Simulation summary

Q: What does r2SCAN+rVV10 give for the (010) surface of double perovskite lanthanum zinc titanate?
A: The ionization energy is 6.04 eV.

Q: What does the RPA on a reaction (on r2SCAN's orbitals) give for LaCuSi (P6_3/mmc) (reaction: uptake_O2)?
A: The energy given off on taking up O2 by the RPA is 11.10 eV per molecule.

Task: estimate the the study of a defect in HSE06 (with r2SCAN+rVV10's lattice and size correction) result for substitutional Nb on the Sn site in Sn2O3 (tin sesquioxide) (R-3).
Answer: defect's donor level by HSE06, below the conduction-band bottom 1.58 eV, defect's acceptor level by HSE06, above the valence-band top 2.82 eV and defect's deepest level by HSE06, from the nearer band edge 1.58 eV

Q: What does r2SCAN give for a neutral vacant Al site in ScPtAl (Pnma)?
A: The change of the net moment by a vacancy is 0.00 μB.